Computed values

compound  space group  system  theory  theoretical band gap [eV]
FeCuAl  P4/nmm  (100) surface, 7.3 Å film  HSE  0.00
ZrCoGe  P4/nmm  (001) surface, 6.4 Å film  TM  0.00